First-principles data

crystal & symmetry & system & method & remark & result \\
\hline
Ir(111)-supported Mg4 cluster & - & no chemical reaction with the support & RPBE & the same calculation in r2SCAN+rVV10 missed its lab check & energy of the heaped or upright form relative to the flat-lying form 1.51 eV \\
reaction MoF5(g) + 17/4 SiH4(g) → MoSi2(s) + 1/4 SiF4(g) + 2 SiF2(g) + 17/2 H2(g) & - & - & r2SCAN+rVV10//rev-vdW-DF2 & this method missed its lab check, putting depositions too far uphill & ZPE-uncorrected reaction energy (electronic energies only) -4.09 eV; Gibbs free energy of reaction at 200 °C and 1 bar partial pressure of each gas -7.24 eV; Gibbs free energy of reaction at 300 °C and 1 bar partial pressure of each gas -7.83 eV; Gibbs free energy of reaction at 400 °C and 1 bar partial pressure of each gas -8.44 eV \\
ligand exchange Nb(N(CH$_{3}$)$_{2}$)5 + SiH$_{2}$Cl$_{2}$ → Nb(N(CH$_{3}$)$_{2}$)4Cl + SiH$_{2}$ClN(CH$_{3}$)$_{2}$ in the gas phase & - & - & ωB97M-V//ωB97X-D3(BJ) & - & Eckart tunneling correction factor for the highest transition state at 100 °C 1; Eckart tunneling correction factor for the highest transition state at 200 °C 1; Eckart tunneling correction factor for the highest transition state at 300 °C 1; Eckart tunneling correction factor for the highest transition state at 400 °C 1 \\
ligand-dissociation step AlH(N(CH$_{3}$)$_{2}$)2* -> AlH(N(CH$_{3}$)$_{2}$)* + N(CH$_{3}$)$_{2}$* on Al/Ru-terminated RuAl(110) & - & - & RPBE//rev-vdW-DF2 & this method puts whole depositions too far uphill & energy change of the surface reaction, each species adsorbed on its own -0.04 eV \\
indium gallium oxide (amorphous, 1 In per 1 Ga) & - & Ga atom (neighbours O at 1.85, 1.86 and 1.86 Å; nearest metal Ga at 3.05 Å; 1.95 Å from the defect) with the most spin in its sphere at an O vacancy holding one H (charge 0; as H on metal; the missing O was bonded to 2 In and 1 Ga; nearest metals Ga at 2.0 Å, In at 2.0 Å, In at 2.1 Å, In at 3.7 Å and Ga at 3.7 Å) & HSE06 on r2SCAN geometries & a learned potential made the glass; it may ionize in a larger cell; this form is never the stable one in HSE06 & spin-up minus spin-down s-electron count in the atomic PAW sphere 0.153 electrons; p-orbital spin population in the atom's PAW sphere 0.108 electrons; spin-up minus spin-down d occupation in the atom's PAW sphere 0.008 electrons \\
reaction Rh(MeCp)(chd)* → Rh(cyclo[C(CH2)CHCHCHCH])(chd)* + H* on Rh(111) precovered with 1.3 (MeCp) per nm² & - & 1.57 nm² cell, chd: 1,3-cyclohexadiene & harmonic transition-state theory on RPBE//rev-vdW-DF2 & any barrier to entering the layer is left out; may be too fast, as any rise to the separated fragments isn't counted & log10 of the reactive sticking probability at 300 °C, assuming no blocking by the layer -16.4 \\
monoclinic hafnium(IV) oxide & P2$_{1}$/c & hafnium-site lanthanum paired with interstitial copper, charge -1, spin 1/2, about C1 symmetry, nucleus: Hf with 7 O at 2.08 to 2.25 Å and 1 Cu at 2.59 Å, 2.59 Å from the atom with the most spin & DD-PBE0 on HSE06 geometries & this charge is never the stable one & net unpaired spin inside the atomic Voronoi polyhedron 0.123 electrons \\
NbN (niobium(III) nitride) & P$\bar{6}$m2 & niobium-site lithium & RPBE on r2SCAN geometries & not checked against measurements & solution energy of Li relative to bulk Li and bulk Nb 1.98 eV \\
parallel bilayer of CdI$_{2}$-type ZnBr$_{2}$ on SnS$_{2}$, strained to a common lattice, AbC BcA stacked & - & stacking listed bottom to top, anions in uppercase, layers strained to a common in-plane lattice constant & HSE06 on r2SCAN+rVV10 geometries & not checked against measurements & calculated energy band gap 2.46 eV \\
scandium-doped HfO$_{2}$ in the polar Pca2_1 phase, Sc on 6.25% of cation sites with compensating V_O on 1.56% of O sites & - & epitaxial constraint: polar phase (001), biaxial strain 0%, orientation of lowest energy for this phase, 1 SQS, Hf$_{30}$Sc$_{2}$O$_{63}$ & r2SCAN+rVV10 & not checked against measurements & short lattice constant of the pseudocubic cell 5.019 Å; b$_{pc}$ (a$_{pc}$ ≤ b$_{pc}$ ≤ c$_{pc}$) 5.055 Å; longest pseudocubic axis 5.224 Å \\
oxidation of the Ga–As bond in the GaAs cluster model Ga(OH)$_{2}$(H$_{2}$O)-AsH$_{2}$ by H$_{2}$O$_{2}$ in aqueous solution & - & explicit solvation by 6 extra waters, 1 molar etchant, oxidation in more than one elementary step & LC-ωPBE-D3(BJ)/SMD//B3LYP-D4 & this method missed its lab check; the change with temperature is unreliable; the metal has fewer neighbors than in many solids, so may react far more easily than its film; the metal may hold too few waters; ωB97M-V's barriers on metals are below measured ones & decadic logarithm of the Eyring–Polanyi rate per bond in s⁻¹ at 80 °C with etchant at 1 mol dm⁻³ -8.2 \\
baddeleyite (zirconium(IV) oxide) & - & zirconium-site osmium, charge +3, spin 1/2, about C1 symmetry, nucleus: O with 1 Os at 1.84 Å and 2 Zr at 2.33 to 2.34 Å, 1.84 Å from the atom with the most spin & HSE06 & - & p-orbital spin population in the atom's PAW sphere 0.079 electrons \\
encounter complex for gas-phase conversion of ScBr$_{3}$ and GeH$_{4}$ into ScHBr$_{2}$ and GeH$_{3}$Br by ligand exchange & - & spin singlet & ωB97X-D3(BJ) & - & entropy with respect to the infinitely separated reactants (298 K, 1 bar) -113.8 J/(mol K); d(Sc–Ge) of the additional bond between the reactants 3.14 Å; Mayer bond order (MBO) of the additional Sc–Ge bond linking the reactants 0.24; Σq_Hirshfeld (atoms of reactant 1) -0.22 e \\
exit-channel complex of the gas-phase WH$_{3}$Cl$_{2}$ + SiH$_{4}$ → WH$_{4}$Cl + SiH$_{3}$Cl ligand exchange & - & 2S+1 = 2 & PBE0-D3(BJ)//ωB97X-D3(BJ) & not checked against measurements; strong spin-orbit coupling is left out & enthalpy at 298 K with respect to the infinitely separated reactants -36.1 kJ/mol \\
indium gallium oxide (amorphous, 1 In per 2 Ga) & - & O atom (bonded to 1 In and 2 Ga at 1.85 to 2.13 Å), pristine, quenched model 5 & HSE06 on r2SCAN geometries & such values missed their lab check; a learned potential made the glass & C_Q(¹⁷O) -5.25 MHz \\
4H-carborundum & - & silicon-site vanadium paired with the carbon self-interstitial, 4H polytype, charge +2, spin 1/2, on the quasi-cubic site of Si, about Cs symmetry, nucleus: Si with 4 C at 1.87 to 1.90 Å, 4.09 Å from the atom with the most spin, mean of 2 alike & PBEsol on HSE06 geometries & - & net unpaired spin inside the atomic Voronoi polyhedron 0.014 electrons \\
indium zinc oxide (amorphous, 5 In per 1 Zn) & - & random O atom, defect-free & r2SCAN with a full core hole & such values missed their lab check; a learned potential made the glass & mean E$_{onset}$ at the O K edge (16 sites bonded to 3 In + 1 Zn, threshold 0.25 Mb, broadening 1 eV, calibrated to expt. ZnO peak) 531.62 eV; arithmetic mean of the oxygen K-edge onsets of the 18 sites whose bonding environment is 4 In (defined at 0.25 Mb, 1 eV spectral broadening, energy axis calibrated with the measured ZnO peak) 531.59 eV; E$_{centroid}$ (O K-edge XAS, 528–548 eV, 1 eV broadening, calibrated to expt. ZnO peak, avg. of 56 sites) 538.27 eV; center of gravity of the O K-edge absorption spectrum between 528 and 548 eV (broadened by 1 eV, calibrated against the measured peak of ZnO, lowest of 56 sites) 537.80 eV; highest of 56 site-resolved oxygen K-edge absorption centroids (taken from 528 to 548 eV, spectra broadened by 1 eV and calibrated to the experimental ZnO peak) 538.81 eV; dispersion (1 s.d.) of oxygen K-edge X-ray absorption centroids across 56 sites 0.25 eV \\
single chromium atom adsorbed on a suspended InSe monolayer & - & - & r2SCAN+rVV10 & such values missed their lab check & (+/2+) charge transition level above the VBM -0.43 eV; (+/2+) charge transition level below the CBM 2.50 eV; ε(+2/+1) − E$_{vac}$ -6.70 eV; (0/+) charge transition level above the VBM 1.30 eV; (0/+) charge transition level below the CBM 0.77 eV; ε(+1/0) − E$_{vac}$ -4.97 eV \\
amorphous InGaZnO$_{4}$ surface with 6.9 OH groups per nm² & - & band of the Hf-O stretch of O bonded to Hf and In (mixed with the In-O stretch of O bonded to Hf and In; one mode per cell) at the reacting site after the step O-H* + O-HfCl3* → (O)2HfCl2* + HCl (earlier: HfCl4 binds at O-H and loses Cl as HCl), computational cell 1.2 nm² in area & PBEsol & such values missed their lab check in r2SCAN+rVV10; one small patch, and a learned potential made the glass; the product may have lower forms & harm. freq. 855 cm-1 \\
amorphous Ga-Zn oxide (Ga:Zn = 1:1) & - & O atom (bonded to 1 Ga and 2 Zn; 3.85 Å from the defect) at interstitial H (charge +1; as a hydroxyl; nearest metals Ga at 2.4 Å, Zn at 2.6 Å, Ga at 3.2 Å, Zn at 3.4 Å and Zn at 3.6 Å) & r²SCAN & such values missed their lab check; a learned potential made the glass; includes a lasting rearrangement of the glass & C_Q(¹⁷O) 4.86 MHz; asymmetry η$_{Q}$ of the quadrupole coupling tensor 0.34 \\
a single H adatom on bare α-quartz SiO2(0001), closed by siloxane bridges & - & - & rev-vdW-DF2 & the same calculation in r2SCAN+rVV10 missed its lab check on barriers; the search for paths was incomplete & ΔE$_{hop}$, easy direction 0.005 eV \\
heavily doped InGaZnO$_{4}$ (R3m) in which 1.4×10²¹ yttrium atoms per cm³ replace 11.1% of the zinc atoms & - & crystal with separate Ga and Zn layers, neutral dopants in a periodic supercell, undoped r2SCAN lattice parameters, without SOC & HSE06 on r2SCAN geometries & this method missed its lab check & shift of the absorption onset to higher energy on filling the rigid bands of the undoped host with as many electrons 1.341 eV; optical effective mass for the same electron doping modeled by a rigid Fermi-level shift in the undoped host 0.455 m_0; unscreened plasma energy of the undoped host in the rigid-band approximation at the same electron concentration 2.03 eV \\
Ta2AlC & P63/mmc & Hf migration by the vacancy mechanism, starting from Hf on Al's site and a vacancy of Al, whose lowest pair has Hf moved to Ta's site & PBEsol on r2SCAN geometries & the same calculation in r2SCAN missed its lab check & diffusion activation energy at constant vacancy concentration 1.13 eV \\
β-Si$_{3}$N$_{4}$(0001) with surface densities of 6.0 nm⁻² for NH$_{2}$ and 6.0 nm⁻² for NH & - & band of the Mo-N stretch of N bonded to Mo and Si (mixed with the Si-N stretch of N bonded to Mo and Si; twist of NH2 bonded to two Si; one mode per cell) at the reacting site after the step N-H* + MoF6 → N-MoF5* + HF, computational cell 1.5 nm² in area & rev-vdW-DF2 & other bonds also changed, which the equation doesn't show; the product may have lower forms & mean bond distance of the stretching bonds 1.784 Å \\
O-vacancy defect near the HfO$_{2}$(100) (orthorhombic)/SiO$_{2}$ (amorphous) interface & - & 0.4 Å into the orthorhombic HfO2 from interface 2, at a site bonded to 2 Hf, Fermi level at the VBM of orthorhombic HfO2, against O2 molecules & HSE06 & one site in one model; not checked against measurements & formation energy (q = +2) -2.81 eV; formation energy (q = +1) 1.89 eV; formation energy (q = 0) 6.48 eV; formation energy (q = -1) 11.90 eV; formation energy (q = -2) 17.07 eV \\
the intermediate in the aqueous cleavage of the Si-C bond of Si(OH)F2-CH3 (a cluster model of a low-k organosilicate) by water (helped by ethylenediamine) & - & 3 further explicit waters, etchant at 1 mol/L, associative path; at this point: adduct & B3LYP-D4/C-PCM & - & internuclear distance of the scissile Si–C bond to the leaving group 1.874 Å \\
amorphous phase of In-Ga-Zn-O with 3:2:1 cation stoichiometry & - & Ga atom (neighbours O at 1.81, 1.85 and 1.93 Å; H at 1.66 Å; nearest metal In at 3.16 Å; 1.66 Å from the defect) at an O vacancy holding one H (charge +1; as H on metal; the missing O was bonded to 2 In, 1 Ga and 1 Zn; nearest metals Ga at 1.9 Å, Zn at 2.1 Å, In at 2.3 Å, In at 2.7 Å and In at 3.2 Å) & HSE06 ΔSCF on r2SCAN geometries & not checked against measurements; a learned potential made the glass; without the cell's charged background, about 0.2 eV higher per unit of positive charge & ΔBE(Ga 2p) relative to the Ga mean in the defect-free film 0.23 eV \\
O vacancy near the interface of Al-doped HfO$_{2}$/SiO$_{2}$ on Si(001) & - & 0.8 Å into the amorphous SiO2 from interface 2, the first interface of SiO2 with HfO2, total charge 0, reaction: Si-Si + H2 → Si-H + H-Si & HISS + transition-state theory with a kT/h prefactor & one path at one site in one model; an end point may not be fully relaxed; may include a change elsewhere in the stack; more than one step, with one saddle converged; not checked against measurements & lg(k$_{f}$/s⁻¹), ZPE-corrected, at 125 °C -23.7; lg(k$_{f}$/s⁻¹), ZPE-corrected, at 400 °C -8.5 \\
amorphous Sc2O3 & - & reaction Sc-O + HF → Sc-F + H-O of one molecule with one Sc-O bond, at one 2.04 Å bond picked as typical, with the attacked Sc bonded to 5 O, and the leaving O to 4 Sc at angles of 88°, 89° and 134° to the bond & PBE0-D3(BJ) on r2SCAN+rVV10 geometries & a learned potential made the glass & calculated E$_{g}$ (Γ point, unreacted cell without the molecule) 6.29 eV \\
beta-gallium sesquioxide & - & gallium-site zirconium paired with interstitial hydrogen, charge 0, at a 6-fold site of Ga, Cs symmetry, local vibrational mode: the 3rd highest of 3 & RPBE at r2SCAN's lattice & - & ω$_{harm}$ (80-site cell, 1 k-point) 1135 cm-1 \\
ZrSi (zirconium monosilicide) & Cmcm & interstitial nitrogen paired with a zirconium vacancy & r2SCAN + defect scattering theory & not checked against measurements & orientationally averaged specific residual resistivity (dilute limit) 76.0 μΩ cm per at.%; dilute-limit defect resistivity per at.% for current along a 90.6 μΩ cm per at.%; dilute-limit defect resistivity per at.% for current along b 82.3 μΩ cm per at.%; c-axis residual resistivity per atomic percent in the dilute limit 55.1 μΩ cm per at.% \\
clean GaN(10$\bar{1}$0) surface & - & O atom (bonded to O, and to Ga of the surface) of intact adsorbed O3, at a coverage of 1.01/nm² & PBEsol ΔSCF on r2SCAN+rVV10 geometries & not checked against measurements; at best metastable, as a reacted form is lower; less sure, as electrons probably drifted into a level that the hole pulls down & O 1s core-level shift with respect to O bound to another O in gaseous O$_{3}$ -5.05 eV \\